We ran RPBE//r2SCAN+rVV10 on the reaction NH3(g) → NH2* + H* (dissociative adsorption) at two bonded surface atoms (bare Ge and bare Ge) on H-covered Ge(110) surface, apart from the reacting sites (1.36 nm² simulation cell) (remark: r2SCAN+rVV10 missed its lab check on barriers) and found that its activation energy from the adsorbed state is 1.59 eV, its ΔE_TS with reactants at infinite separation as reference is 1.00 eV and its activation energy of the reverse reaction is 1.45 eV. We ran DFT-PBEsol on randomly placed N vacancies in Ta2N (space group P-3m1) (12.1 per 100 lattice sites, or 36% of the N sites) (remark: a cell changed shape, which a film might not allow) and found that its mass density is 16.1 g/cm³ and its volume change relative to the perfect crystal with the same number of lattice sites (uncertainty at least 0.5 percentage points) is -3.2 %. We ran RPBE on r2SCAN geometries on a knocked-on silicon atom in carborundum (SiC) (space group P63mc, hexagonal) (polytype 4H, site: one of the inequivalent positions, coordination: 4 C, cell: 192 atoms at 0 K, recoil: ≈3° off a bond axis and toward that neighbor, angle to closest bond direction: 3°, angle to c: 109°, impact parameter: 0.1 Å to C lying 1.9 Å ahead, recoil energy: 22.6 eV, one run) (remark: not checked against measurements) and found that its stored defect energy after relaxation is 6.06 eV. We ran HSE06 on r2SCAN geometries on an O atom (of a hydroxyl; neighbours In at 2.17 Å (which has 5 O), In at 2.19 Å (5 O), In at 2.61 Å (6 O); H at 0.971 Å; 0.97 Å from the defect) at an O vacancy holding two H (charge +2; as one H on metal and a hydroxyl; the missing O was bonded to 4 In; nearest metals In at 1.9 Å, In at 2.2 Å, In at 2.3 Å, In at 2.5 Å and In at 3.7 Å) in a-In2O3 (remark: such values missed their lab check; a learned potential made the glass) and found that its ¹⁷O quadrupole coupling constant (C_Q) is -5.76 MHz and its asymmetry parameter η of the electric field gradient tensor is 0.87. We ran PBEsol ΔSCF on r2SCAN+rVV10 geometries on an In atom (bonded to H and 3 Cl) of intact adsorbed InCl3 on Si(100)-(2×1), with one H on each dimer atom (coverage 0.85 per nm²) (remark: its lab check passed, but had no case like this; its calibration, in a metal, may not carry over; at best metastable, as a reacted form is lower; less sure, as electrons probably drifted into a level that the hole pulls down) and found that its E_B(In 3d5/2) (adsorbate-free surface E_vac = 0, calibrated to one experimental line) is 450.33 eV. When the entrance-channel complex of the gas-phase RuF5 + Si2H6 → Ru(SiH3)F4 + SiH3F silylation (quartet state) is calculated with ωB97X-D3(BJ), the d(Ru–F) for the bond broken by the reaction is 1.85 Å, the bond order (Mayer) of the Ru–F bond broken on going from reactants to products is 0.83, the d(Si–Si) of the breaking bond is 2.33 Å, the Si–Si Mayer bond order (breaking bond) is 0.93, the d(Ru–Si) for the bond formed by the reaction is 3.03 Å and the Mayer bond order of the new Ru–Si bond made by the reaction is 0.23. When a C atom (bonded to H, 2 C and Ru; one of 10 alike) of intact adsorbed RuCp2 on pristine am-InGaZnO4 surface (adsorbed at an areal density of 0.86/nm²) is calculated with HSE06 ΔSCF on r2SCAN+rVV10 geometries (remark: its lab check passed, but had no case like this; one small patch, and a learned potential made the glass; a bond of the surface opens), the E_B(C 1s) (adsorbate-free surface E_vac = 0, calibrated to one experimental line) is 291.42 eV. We ran DFT-r2SCAN on rhombohedral (R3m) InGaZnO4 in which 4% of the Ga is replaced by Hf ([Hf] = 4.9×10²⁰ cm⁻³) (Ga and Zn ordered into separate layers, periodic impurities in the neutral charge state, lattice vectors from r2SCAN before doping, SOC off) (remark: the same calculation in HSE06 missed its lab check) and found that its calculated E_g(doped) − E_g(undoped), taken between host-like band edges is 0.027 eV.